Calculated properties

Calculations on ZrTa<sub>2</sub>C [I4/mmm] with r2SCAN yield a volume of 16.3 Å³/atom.

With r2SCAN, from the optical spectrum, we obtain for Y<sub>3</sub>Au<sub>7</sub>Si<sub>4</sub> [C2/m] a plasma energy of the free electrons of 3.56 eV.

Calculations on HgCd4S5 [R3m] with evGW0 from r2SCAN yield a least direct gap by evGW0 of 1.73 eV.

With r2SCAN with the gap of HSE06, with independent particles, we obtain for Ba3In2O6 [I4/mmm] a highest principal refractive index at 532 nm of 2.12.

With r2SCAN, we obtain for lithium nickel oxide (LiNiO<sub>2</sub>) [C2/m] a density of 4.89 g/cm³, an energy above competing phases of 18 meV/atom, a cohesive energy of 4.52 eV/atom and a states at Fermi level of 0.14 per eV per atom. Experimentally, LiNiO2 (layered, R-3m) has a density of 4.8 g/cm³ (theoretical (crystallographic) density).

Calculations on HgGa<sub>4</sub>Sb<sub>4</sub>Te [Cm] with r2SCAN yield a bulk modulus of 50 GPa.

With r2SCAN+rVV10, we obtain for Ca<sub>3</sub>Al<sub>2</sub>P<sub>4</sub> [C2/c] a formation energy of -1.19 eV/atom.

Calculations on SnNb<sub>5</sub>Se<sub>8</sub> [C2/m] with G₀W₀@r2SCAN yield a narrowing of the bands at the Fermi level by G0W0 from r2SCAN of 0.00 %, an occupied bandwidth by G0W0 from r2SCAN of 6.86 eV and a quasiparticle weight Z at the Fermi level by G0W0 from r2SCAN of 0.678.

With r2SCAN+rVV10, we obtain for ScTiSn [P4/nmm] a formation energy of -0.61 eV/atom.

With strained cells' levels (r2SCAN, without spin-orbit coupling), we obtain for KBaPSe4 [Pnma] a holes' deformation potential of 1.9 eV.

With r2SCAN, we obtain for Cd<sub>5</sub>Se<sub>4</sub>S [I-4] (temperature: 300) a lattice thermal conductivity in its best direction at 300 K by the Boltzmann equation in r2SCAN of 7.93 W/(m K), a mean lattice thermal conductivity with one isotope of each element at 300 K by the Boltzmann equation in r2SCAN of 7.51 W/(m K), a share of the heat-carrying phonons' scattering that is by four-phonon collisions at 300 K by the Boltzmann equation in r2SCAN of 37.5 %, a free path beyond which half of the heat is carried at 300 K by the Boltzmann equation in r2SCAN of 241.1 nm, a lattice thermal conductivity along a at 300 K by the Boltzmann equation in r2SCAN of 7.93 W/(m K) and a lattice thermal conductivity along b at 300 K by the Boltzmann equation in r2SCAN of 7.93 W/(m K).

With r2SCAN, we obtain for BaMg<sub>2</sub>O<sub>3</sub> [Immm] a density of 4.90 g/cm³ and a cohesive energy of 5.19 eV/atom.